In2 N4 Sc1 Y1 (Cm) was studied in PBEsol0, where its theoretical smallest direct gap equals 2.933 eV.

Within PBE0@PBE, LiPNF (R3m) is found to have a theoretical smallest direct gap of 4.171 eV.